First-principles data

formula; symmetry; theory; result
MgGa4; I4/mmm; r²SCAN; "states at the Fermi level per eV per atom of its element (Ga 4s) 0.098; states at the Fermi level per eV per atom of its element (Ga 4p) 0.23"
Au5Fe; C2/m; r²SCAN; "states at the Fermi level per eV per atom of its element (Fe 3d) 0.96; states at the Fermi level per eV per atom of its element (Au 5d) 0.095"